DFT results

Crystal, System, Functional, Remark, ΔE of reaction with adsorbates at infinite separation [eV]
the reaction Ru(dmbd)(CO)3* → Ru(CH3C(CH)C(CH2)CH3)(CO)3* + H* on Ru(10-11), "dmbd: 2,3-dimethylbutadiene", r2SCAN+rVV10//rev-vdW-DF2, this method puts whole depositions too far uphill, -0.51